r²SCAN predicts that an In atom (with a share of the trapped electrons; neighbours O at 2.16, 2.24 and 2.33 Å; nearest metal Zn at 2.65 Å; 4.11 Å from the defect) at an O vacancy holding one H (charge -1; as H on metal; the missing O was bonded to 1 Ga and 3 Zn; nearest metals Ga at 1.7 Å, Zn at 2.0 Å, Zn at 2.5 Å, Zn at 2.6 Å and Zn at 3.3 Å) in amorphous 1:1:4 indium-gallium-zinc oxide (remark: a learned potential made the glass; it may ionize in a larger cell; metals trap two of the electrons, and in HSE06 such forms are almost never as stable as charge +1; includes a lasting rearrangement of the glass) has a s-electron gain inside the atomic sphere vs. the same atom with no defect of 0.27.
LAK on r²SCAN geometries gives an O atom (bonded to 1 In and 2 Ga; 2.86 Å from the defect) at an O vacancy holding one H (charge -1; as H on metal; the missing O was bonded to 1 In and 2 Ga; nearest metals Ga at 1.5 Å, Zn at 1.6 Å, Zn at 2.3 Å, Ga at 2.5 Å and Ga at 3.0 Å) in glassy InGaZnO₄ (remark: such values missed their lab check; a learned potential made the glass; metals trap two of the electrons, and in HSE06 such forms are almost never as stable as charge +1) a ¹⁷O quadrupole coupling constant (C_Q) of 5.81 MHz.
LAK + Boltzmann transport with a constant mean free path predicts that hexagonal Ni₃N (r2SCAN structure) (remark: not checked against measurements) has a transverse ordinary magnetoresistance Δρ/ρ_0 (three-axis mean, B × mean free path = 100 T·nm) of 0.82 %, a transverse ordinary magnetoresistance Δρ/ρ_0 (three-axis mean, B × mean free path = 1000 T·nm) of 24 %, a relative resistivity change from orbital motion in a longitudinal magnetic field, averaged over three axes at Bℓ = 100 T nm of 0.31 % and a relative resistivity change from orbital motion in a longitudinal magnetic field, averaged over three axes at Bℓ = 1000 T nm of 8.0 %.
transition-state theory on r²SCAN+rVV10 predicts that the reaction HfCp(NMe2)3 → C11H22HfN3* + H* (by C-H scission; HfCp(NMe2)3 = (cyclopentadienyl)tris(dimethylamido)hafnium) at a full inhibitor layer of thiophene (bound by thiophene → C4H4S*; 2.5 per nm²), less one molecule per cell, on Ru(0001) (clean surface) (1.57 nm² cell, gas at 10 Pa) (remark: not checked against measurements; with estimated vibrations) has an Arrhenius activation energy at 250 °C, relative to the adsorbed state of 0.36 eV, a log10 of the prefactor of the reaction from the adsorbed state in s⁻¹ at 250 °C of 13.1, a log10 k_fwd (k_fwd in s⁻¹, adsorbed reactant) at 250 °C of 9.7, a log10(k_−1/s⁻¹) for the reverse step at 250 °C of 10.6 and a log10 of the reactive sticking probability at 250 °C of -1.0.
r²SCAN+rVV10 gives a parallel bilayer of SnS2 on H-MoTe2 in AbA BcA stacking (sites lettered from the bottom, anions in capitals, strained to a common lattice) (remark: not checked against measurements) an interlayer gap Δz between the interfacial atomic planes of 3.263 angstrom, a change in electrostatic potential from the bottom vacuum to the top vacuum of -172.7 mV, an interlayer shear phonon frequency with the layers treated as rigid of 18.3 cm^-1, a LB mode frequency (rigid-layer approximation) of 29.0 cm^-1 and an electron transfer from the bottom layer to the top layer of 6.56 ×10¹² cm⁻².
rev-vdW-DF2 predicts that the surface step SiH₄* + Cl* → SiH₃* + HCl* on the Ni/Si-terminated (111) face of NiSi (remark: DFT didn't follow the whole path) has a Si-H separation at the saddle point for the dissociating bond of 2.05 angstrom, a H–Cl distance in the transition state, forming bond of 1.66 angstrom, a magnitude of the imaginary frequency at the transition state in the rigid-slab approximation of 854 cm^-1, a net charge on the adsorbate at the saddle point (Bader partitioning) of -0.32 e and a change in forward activation energy on including zero-point energy of -0.10 eV.
LAK ΔSCF on r²SCAN geometries gives an In atom (with a share of the trapped electrons; neighbours O at 2.08, 2.11, 2.29 and 2.32 Å; nearest metal In at 2.84 Å; 2.73 Å from the defect) at interstitial H (charge -1; as a hydroxyl; nearest metals In at 2.6 Å, In at 2.6 Å, In at 2.7 Å, Ga at 2.8 Å and Ga at 2.9 Å) in a-InGaO (In:Ga = 3:1) (remark: not checked against measurements; a learned potential made the glass; it may ionize in a larger cell; metals trap two of the electrons, and in HSE06 such forms are almost never as stable as charge +1; without the cell's charged background, about 0.2 eV higher per unit of positive charge) a ΔE_B(In 3d) with respect to the pristine-film In average of -0.08 eV.
ωB97X-D3(BJ) predicts that gaseous NbBr3⁻ (quartet, anion of: niobium tribromide) has a vibrational wavenumber in the harmonic approximation (mode 1 out of 6, lowest first) of 23 cm^-1, a vibrational wavenumber in the harmonic approximation (mode 2 out of 6, lowest first) of 50 cm^-1, a vibrational wavenumber in the harmonic approximation (mode 3 out of 6, lowest first) of 50 cm^-1, a vibrational wavenumber in the harmonic approximation (mode 4 out of 6, lowest first) of 192 cm^-1, a vibrational wavenumber in the harmonic approximation (mode 5 out of 6, lowest first) of 276 cm^-1 and a vibrational wavenumber in the harmonic approximation (mode 6 out of 6, lowest first) of 276 cm^-1.
B3LYP-D4/C-PCM predicts that the second transition state in the aqueous cleavage of the Sn-O bond of Sn(OH)3-OSn(OH)2CH3 (a cluster model of a tin-oxo resist) by H2O2 (keeping its O-O bond) (3 further explicit waters, etchant at 1 mol/L, a path on which the metal first binds the new group; at this point: 2 H transfers) has a distance between the central Sn and the leaving O of 2.227 angstrom and a modulus of the imaginary frequency ω_i of 419 cm^-1.
r²SCAN gives Ge-substituted wurtzite Al₀.₆₇Sc₀.₃₃N (cation-site fraction 6.25%) with compensating cation vacancies (cation-site fraction 2.08%) (stress-free, one quasi-random Al28Sc16Ge3N48 cell, single domain) (remark: not checked against measurements) a piezoelectric modulus e33 of 2.44 C/m2, a piezoelectric modulus e31 of -0.53 C/m2, a piezoelectric modulus e15 of -0.23 C/m2 and an effective piezoelectric stress coefficient e31,f of a clamped film of -1.96 C/m2.
transition-state theory on HSE06-D3(BJ)//r²SCAN+rVV10 predicts that the reaction O-H* + InMe3 → O-InMe2* + CH4 (first ligand exchange) on hydroxylated monoclinic HfO2(001), with 7.6 bridging OH per nm² (1.06 nm² cell) (remark: r2SCAN+rVV10 missed its lab check on barriers) has a base-10 logarithm of the forward reaction rate constant (s⁻¹) from the adsorbed complex at 100 °C of 6.5, a base-10 logarithm of the forward reaction rate constant (s⁻¹) from the adsorbed complex at 200 °C of 7.9, a base-10 logarithm of the forward reaction rate constant (s⁻¹) from the adsorbed complex at 300 °C of 8.8 and a base-10 logarithm of the forward reaction rate constant (s⁻¹) from the adsorbed complex at 400 °C of 9.4.
dielectric-dependent r²SCAN hybrid on r²SCAN geometries gives Al on Ge's site at the 30° Shockley partial in Ge [Fd-3m] (Burgers vector 1/6⟨112⟩, line along ⟨110⟩, glide plane (111), core structure: glide set, with its core atoms paired along the line, one defect per 16.1 Å of line) (remark: the same calculation in r2SCAN missed its lab check in Si; an electronic state is unsure) a dislocation binding energy of the defect with charge -1, positive if attractive of 0.23 eV.
r²SCAN-D4//PBE0-D3(BJ) gives gaseous MoI4 an energy of the BS singlet above the triplet of 37.2 kJ mol⁻¹.
optB88-vdW//rev-vdW-DF2 predicts that an adlayer of Cp on Si-terminated tetragonal MoSi2(112) (1.24 nm² cell) (remark: not checked against measurements) has an integral formation energy per adsorbate at 0.8 nm⁻², CH₄(g)/H₂(g) references of 4.93 eV, an integral formation energy per adsorbate at 1.6 nm⁻², CH₄(g)/H₂(g) references of 4.98 eV, an integral formation energy per adsorbate at 2.4 nm⁻², CH₄(g)/H₂(g) references of 5.02 eV, an integral formation energy per adsorbate at 3.2 nm⁻², CH₄(g)/H₂(g) references of 4.99 eV, an integral formation energy per adsorbate at 4.0 nm⁻², CH₄(g)/H₂(g) references of 5.11 eV and an integral formation energy per adsorbate at 4.8 nm⁻², CH₄(g)/H₂(g) references of 5.34 eV.
r²SCAN+rVV10//rev-vdW-DF2 gives the dissociation of adsorbed CH₃O into adsorbed HCHO and H on the Al/Ir-terminated IrAl(110) surface (remark: the same calculation in rev-vdW-DF2 missed its lab check) a barrier height from the adsorbed reactant to the transition state of 0.86 eV.
RPBE-D3//r²SCAN+rVV10 predicts that SiH₃(NiPr₂) adsorbate on a fluorinated α-Al₂O₃(0001) slab, 15.3 bridging F atoms/nm² (coverage 0.73 per nm², intact) (remark: not checked against measurements) has an adsorption energy E_ads (negative = exothermic) of -0.46 eV.